Computed values

Task: estimate the PBE result for Ga2InAs3 [Imm2, no. 44] (lattice fixed to that of InGa2P3).
Answer: shear modulus (VRH average) 36.15 GPa, aggregate Young's modulus Y (VRH) 96.42 GPa, Voigt-Reuss-Hill Poisson ratio ν_VRH 0.334, vL (polycrystal) 4.969 km/s and transverse sound velocity vt of the polycrystalline aggregate 2.482 km/s

Q: What does PBE give for Ga3PAs2 [P3m1, no. 156] (lattice fixed to that of In3PAs2) (remark: doubtful: the k-mesh, or the interpolation on it, may be too coarse)?
A: The shear modulus (VRH average) is 25.79 GPa, the aggregate Young's modulus Y (VRH) is 51.68 GPa, the elastic stiffness c11 is 52.11 GPa, the elastic stiffness c12 is 3.23 GPa, the Voigt-Reuss-Hill Poisson ratio ν_VRH is 0.002 and the vL (polycrystal) is 3.699 km/s.

Task: estimate the PET-MAD-S 1.6 (machine-learned potential) result for Ru2WTi [P4/mmm, no. 123].
Answer: shear modulus (VRH average) 91.14 GPa, aggregate Young's modulus Y (VRH) 239.4 GPa, elastic stiffness c11 375.8 GPa, elastic stiffness c12 98.79 GPa, elastic stiffness c13 160.4 GPa and elastic stiffness c33 335.6 GPa

Q: What does PET-OMat-S (machine-learned potential) give for Ga2Al2Ni7 [P-6m2, no. 187]?
A: The shear modulus (VRH average) is 52.29 GPa, the aggregate Young's modulus Y (VRH) is 140.8 GPa, the elastic stiffness c11 is 256.7 GPa, the elastic stiffness c12 is 146.9 GPa, the elastic stiffness c13 is 71.10 GPa and the elastic stiffness c33 is 284.7 GPa.

Task: estimate the MACE-MPA-0 (machine-learned potential) result for In6NP2As3 [P3m1, no. 156].
Answer: shear modulus (VRH average) 22.49 GPa, aggregate Young's modulus Y (VRH) 60.15 GPa, elastic stiffness c11 91.16 GPa, elastic stiffness c12 55.36 GPa, elastic stiffness c13 37.13 GPa and elastic stiffness c33 112.9 GPa

Task: estimate the PBEsol+D3(BJ) result for layered hexagonal AlN [P63/mmc] (at 10 GPa).
Answer: shear modulus (VRH average) 129.2 GPa, aggregate Young's modulus Y (VRH) 333.0 GPa and enthalpy difference with respect to wurtzite 33.40 meV/atom
Measurements on AlN (P63mc) at ambient pressure find a shear modulus of 131 GPa (ceramic, average over several tests, plate impact tests). Measurements on AlN (hexagonal, P63mc) at ambient pressure find a Young's modulus of 308 GPa (ceramic).

Task: estimate the PET-OMAD-S (machine-learned potential) result for ZrHfN2 [P-6m2, no. 187].
Answer: shear modulus (VRH average) 149.3 GPa, aggregate Young's modulus Y (VRH) 369.8 GPa, elastic stiffness c11 444.8 GPa, elastic stiffness c12 148.9 GPa, elastic stiffness c13 119.5 GPa and elastic stiffness c33 458.1 GPa

Task: estimate the PBE result for SnMnO4 [Cmmm, no. 65].
Answer: shear modulus (VRH average) 86.94 GPa, aggregate Young's modulus Y (VRH) 226.8 GPa, maximum local spin moment 2.767 μB, Voigt-Reuss-Hill Poisson ratio ν_VRH 0.304, vL (polycrystal) 7.213 km/s and transverse sound velocity vt of the polycrystalline aggregate 3.825 km/s

Task: estimate the PET-MAD-S 1.6 (machine-learned potential) result for Sc3In5N8 [Cmm2, no. 35].
Answer: shear modulus (VRH average) 51.17 GPa and aggregate Young's modulus Y (VRH) 136.4 GPa

Task: estimate the PET-OMat-S (machine-learned potential) result for VGaPb2O6 [P4/mmm, no. 123].
Answer: shear modulus (VRH average) 76.27 GPa, aggregate Young's modulus Y (VRH) 196.1 GPa, elastic stiffness c11 245.5 GPa, elastic stiffness c12 118.4 GPa, elastic stiffness c13 110.6 GPa and elastic stiffness c33 208.3 GPa

Q: What does PBE+D3(BJ) give for GaIn3Se4 [Pm, no. 6]?
A: The shear modulus (VRH average) is 15.94 GPa, the aggregate Young's modulus Y (VRH) is 40.18 GPa and the Voigt-Reuss-Hill Poisson ratio ν_VRH is 0.260.

Task: estimate the LDA result for In4Te2SeS [P3m1] (remark: doubtful).
Answer: shear modulus (VRH average) 14.39 GPa, aggregate Young's modulus Y (VRH) 37.19 GPa, elastic stiffness c11 64.72 GPa, elastic stiffness c12 22.96 GPa, elastic stiffness c13 18.03 GPa and elastic stiffness c33 35.07 GPa